Computed values

Task: estimate the r2SCAN meta-GGA result for La3Zn4Ge4 (Immm, #71).
Answer: reflectance (450 nm) 50 %, reflectance (550 nm) 49 %, reflectance (633 nm) 49 % and reflectance (650 nm) 49 %

Task: estimate the r2SCAN meta-GGA result for Yb2Tl (Pnma, #62).
Answer: reflectance (450 nm) 56 %, reflectance (550 nm) 55 %, reflectance (633 nm) 56 % and reflectance (650 nm) 55 %

Task: estimate the r2SCAN meta-GGA result for Ca3NiAu (C2/m, #12).
Answer: reflectance (450 nm) 52 %, reflectance (550 nm) 56 %, reflectance (633 nm) 62 % and reflectance (650 nm) 63 %

Q: What does r2SCAN meta-GGA give for Pd2Pt5Ga (Pbam, #55)?
A: The reflectance (450 nm) is 64 %, the reflectance (550 nm) is 68 %, the reflectance (633 nm) is 71 % and the reflectance (650 nm) is 72 %.

Task: estimate the r2SCAN+rVV10 result for Eu2AsI (R-3m, #166).
Answer: reflectance (450 nm) 25 %, reflectance (550 nm) 24 %, reflectance (633 nm) 23 % and reflectance (650 nm) 23 %

Q: What does r2SCAN meta-GGA give for Ba6Ag16N (Im-3m, #229)?
A: The reflectance (450 nm) is 49 %, the reflectance (550 nm) is 52 %, the reflectance (633 nm) is 59 % and the reflectance (650 nm) is 59 %.

Task: estimate the r2SCAN meta-GGA result for TaNbB3 (Cmcm, #63).
Answer: reflectance (450 nm) 50 %, reflectance (550 nm) 54 %, reflectance (633 nm) 59 % and reflectance (650 nm) 60 %

Task: estimate the r2SCAN+rVV10 result for PdTeSe4 (C2/m, #12).
Answer: reflectance (450 nm) 59 %, reflectance (550 nm) 57 %, reflectance (633 nm) 52 % and reflectance (650 nm) 53 %

Task: estimate the r2SCAN meta-GGA result for LaRhIrAl5 (Imm2).
Answer: reflectance (450 nm) 50 %, reflectance (550 nm) 51 %, reflectance (633 nm) 55 % and reflectance (650 nm) 56 %

Task: estimate the r2SCAN meta-GGA result for TiFe2P2 (P-3m1).
Answer: reflectance (450 nm) 49 %, reflectance (550 nm) 49 %, reflectance (633 nm) 50 % and reflectance (650 nm) 50 %

Task: estimate the r2SCAN meta-GGA result for CaMgRu2Ge2 (P4mm, #99).
Answer: reflectance (450 nm) 40 %, reflectance (550 nm) 46 %, reflectance (633 nm) 49 % and reflectance (650 nm) 49 %

Q: What does r2SCAN meta-GGA give for MgAu4Al3 (I4/mmm, #139)?
A: The reflectance (450 nm) is 84 %, the reflectance (550 nm) is 81 %, the reflectance (633 nm) is 81 % and the reflectance (650 nm) is 81 %.

Task: estimate the r2SCAN meta-GGA result for Mn2FeAl3 (P4/mmm).
Answer: reflectance (450 nm) 48 %, reflectance (550 nm) 54 %, reflectance (633 nm) 56 % and reflectance (650 nm) 56 %

Q: What does r2SCAN meta-GGA give for Ca2Ni2P (C2/c)?
A: The reflectance (450 nm) is 42 %, the reflectance (550 nm) is 49 %, the reflectance (633 nm) is 50 % and the reflectance (650 nm) is 50 %.

Task: estimate the r2SCAN meta-GGA result for La2Au6Sn (P-3m1, #164).
Answer: reflectance (450 nm) 53 %, reflectance (550 nm) 61 %, reflectance (633 nm) 61 % and reflectance (650 nm) 61 %

Q: What does r2SCAN meta-GGA give for ScPd3Cu2 (Cmmm, #65)?
A: The reflectance (450 nm) is 48 %, the reflectance (550 nm) is 56 %, the reflectance (633 nm) is 58 % and the reflectance (650 nm) is 58 %.

Task: estimate the r2SCAN+rVV10 result for SrRhBi (Pnma, #62).
Answer: reflectance (450 nm) 34 %, reflectance (550 nm) 32 %, reflectance (633 nm) 38 % and reflectance (650 nm) 40 %

Q: What does r2SCAN+rVV10 give for NbWSeS3 (Pm, #6)?
A: The reflectance (450 nm) is 37 %, the reflectance (550 nm) is 35 %, the reflectance (633 nm) is 30 % and the reflectance (650 nm) is 30 %.

Task: estimate the r2SCAN meta-GGA result for Y2MgAu4Si3 (P-4m2, #115).
Answer: reflectance (450 nm) 52 %, reflectance (550 nm) 49 %, reflectance (633 nm) 46 % and reflectance (650 nm) 47 %

Q: What does r2SCAN+rVV10 give for CoPt3Te8 (C2/m, #12)?
A: The reflectance (450 nm) is 57 %, the reflectance (550 nm) is 61 %, the reflectance (633 nm) is 58 % and the reflectance (650 nm) is 58 %.

Q: What does r2SCAN meta-GGA give for FePd4 (I4/m, #87)?
A: The reflectance (450 nm) is 66 %, the reflectance (550 nm) is 69 %, the reflectance (633 nm) is 71 % and the reflectance (650 nm) is 71 %.

Task: estimate the r2SCAN meta-GGA result for Rh2CrGa (I4/mmm, #139).
Answer: reflectance (450 nm) 53 %, reflectance (550 nm) 60 %, reflectance (633 nm) 62 % and reflectance (650 nm) 62 %

Q: What does r2SCAN meta-GGA give for Hf2NbBi (P4/mmm, #123)?
A: The reflectance (450 nm) is 48 %, the reflectance (550 nm) is 49 %, the reflectance (633 nm) is 52 % and the reflectance (650 nm) is 52 %.

Task: estimate the r2SCAN meta-GGA result for Mo3Ni (Cmmm, #65).
Answer: reflectance (450 nm) 59 %, reflectance (550 nm) 62 %, reflectance (633 nm) 63 % and reflectance (650 nm) 63 %